Calculated properties

orthorhombic BC2N(110) surface (P2221, No. 17), 7.7 Å film | HSE06@PBE | electron affinity 4.33 eV
rhombohedral AlGa2In2Sb5(11-20) surface (R3m, No. 160), 6.8 Å film | PBEsol | electron affinity 4.59 eV
tetragonal AlLaTe3(100) surface (I-4m2, No. 119), 4.4 Å film | PBEsol | electron affinity 4.17 eV
GeSiO4 (I41md), (110) surface, 8.6 Å film | LDA | electron affinity 5.89 eV
orthorhombic titanium orthosilicate(100) surface (Cmmm, No. 65), 6.2 Å film | PBEsol | electron affinity 4.64 eV
tetragonal AgCuIn2S4(100) surface (I-4, No. 82), 8.4 Å film | PBE+D3(BJ) | electron affinity 4.15 eV
HfSn4S10 (C2/m), sheet, 2 layers | HSE06 (remark: doubtful: the k-mesh, or the interpolation on it, may be too coarse) | electron affinity 5.34 eV
monoclinic ordered WSe1.5Te0.5 (C2/m, No. 12), free-standing 2D crystal, 2 layers | vdW-DF-cx | electron affinity 3.49 eV
trigonal ordered In0.5Ga0.5Sb(11-20) surface (P3m1, No. 156), 8.9 Å film | HSE06 | electron affinity 3.66 eV
monoclinic ordered Ge0.8Si0.2(100) surface (C2/m, No. 12), 11.5 Å film, hydrogen-capped | rev-vdW-DF2 | electron affinity 3.43 eV
InBiGaAlSb4 (I-4), (100) surface, 9.6 Å film | PBEsol (remark: doubtful: the cell's symmetry or starting geometry may have kept it from a lower structure) | electron affinity 4.47 eV
2H-SnS2 (P-3m1), sheet, 4 layers | r2SCAN+rVV10 | electron affinity 5.22 eV [observed: SnS2 (P-3m1): electron affinity 4.2 eV]
orthorhombic BrGePPb (Pmn21, No. 31), free-standing 2D crystal, 1 layer | HSE06 | electron affinity 4.29 eV
orthorhombic ordered Ga0.2Al0.8As(100) surface (Imm2, No. 44), 6.0 Å film | PBEsol | electron affinity 5.09 eV
zinc-blende aluminium phosphide(110) surface, 11.6 Å film | PBEsol+D3(BJ) | electron affinity 4.78 eV
Cd2ZnTe3 (P3m1), (11-20) surface, 9.2 Å film | LDA | electron affinity 4.13 eV